Calculated properties

| Crystal | Symmetry | Functional | Result |
|---|---|---|---|
| Mo₂ScO₇F | P2/c | DFT-r2SCAN | m*_pol (electron) 4.1 m0; Fröhlich coupling constant α for holes 4.11; stabilisation energy of the hole polaron 330 meV |
| Ba2Ti6O11N2 | Cm | DFT-r2SCAN | m*_pol (electron) 13 m0 |
| CdZnO₂ (cadmium zinc oxide) | P4̄m2 | DFT-r2SCAN | m*_pol (electron) 0.12 m0; m_pol (holes) 1.7 m0 |
| Pb₃O₂I₂ | Pnma | r²SCAN+rVV10 and r²SCAN | m*_pol (electron) 1.2 m0 |
| LiNbO3-type MgTiO3 | R3c | DFT-r2SCAN | m*_pol (electron) 9.7 m0 |
| Sr₃Ca₅Te₈ (strontium calcium telluride) | R3̄m | r²SCAN+rVV10 and r²SCAN | m*_pol (electron) 0.52 m0 |
| Pb5ZrTi4O15 | Cmm2 | DFT-r2SCAN | m*_pol (electron) 2.8 m0 |
| Al₁₀Si₂O₁₉ | Pm | DFT-r2SCAN | m*_pol (electron) 1.1 m0 |
| Bi₂OS₂ | P4/nmm | r²SCAN+rVV10 and r²SCAN | m*_pol (electron) 0.31 m0 |
| Y₂Mo₄O₁₅ (yttrium molybdenum oxide) | P2₁/c | DFT-r2SCAN | m*_pol (electron) 14 m0 |
| ZnRhF5 | C2/c | DFT-r2SCAN | m*_pol (electron) 4.7 m0 |
| PtCr2O8 | C2/m | r²SCAN+rVV10 and r²SCAN | m*_pol (electron) 1.5 m0; m_pol (holes) 3.1 m0 |
| Y2Mo3O12 | P-421m | DFT-r2SCAN | m*_pol (electron) 5.3 m0 |
| Sr2SmNbO6 | P21/c | DFT-r2SCAN | m*_pol (electron) 1.7 m0 |
| Ba2SiS4 | Pnma | r²SCAN+rVV10 and r²SCAN | m*_pol (electron) 1.9 m0 |
| Hf₃O₃N₂ | Cm | DFT-r2SCAN | m*_pol (electron) 2.4 m0; m_pol (holes) 3.4 m0 |
| MgTa2O6 | Pmn21 | DFT-r2SCAN | m*_pol (electron) 1.6 m0 |
| PdMgTeO₆ | P3̄1c | DFT-r2SCAN | m*_pol (electron) 5.2 m0; m_pol (holes) 9.8 m0 |
| silver indium sulfide | R3̄m | DFT-r2SCAN | m*_pol (electron) 0.47 m0; m_pol (holes) 0.67 m0 |
| La2GaN3 | C2/c | DFT-r2SCAN | m*_pol (electron) 1.6 m0 |
| lead ferrocyanide | P3̄ | r²SCAN+rVV10 and r²SCAN | m*_pol (electron) 7.7 m0 |
| Mo₂CuSbO₈ | C2/c | DFT-r2SCAN | m*_pol (electron) 3.4 m0 |